We ran r2SCAN+SOC on the (11-20) surface of BaSrZn2Sn2 in P-3m1 (6.9 Å film) and found that its average DOS within approximately ±0.2 eV of the Fermi level is 0.483 states/eV per atom.

When a (100)-oriented Y3Ir surface in Pnma (3.6 Å thick film) is calculated with TM, the average DOS within approximately ±0.2 eV of the Fermi level is 1.479 states/eV per atom.

We ran optPBE-vdW on a (100)-oriented In3Sn surface in I4/mmm (9.4 Å thick film) (remark: doubtful) and found that its average DOS within approximately ±0.2 eV of the Fermi level is 0.571 states/eV per atom.

We ran r2SCAN+rVV10 on the (001) surface of Pd8Cu2In in C2/m (11.8 Å film) and found that its average DOS within approximately ±0.2 eV of the Fermi level is 0.829 states/eV per atom.

When the (100) surface of La2NiGaSi2 in Imm2 (4.1 Å film) is calculated with r2SCAN, the average DOS within approximately ±0.2 eV of the Fermi level is 0.755 states/eV per atom.

We ran HSEsol+SOC on a (100)-oriented In2BiO5 surface in C2/c (10.3 Å thick film) (remark: doubtful: the cell's symmetry or starting geometry may have kept it from a lower structure) and found that its average DOS within approximately ±0.2 eV of the Fermi level is 0.218 states/eV per atom.

When BaZn2Sb2 in P-3m1 is calculated with r2SCAN+SOC, the average DOS within approximately ±0.2 eV of the Fermi level is 0.031 states/eV per atom.

We ran r2SCAN on Ti2RhS4 in C2/m and found that its average DOS within approximately ±0.2 eV of the Fermi level is 0.516 states/eV per atom.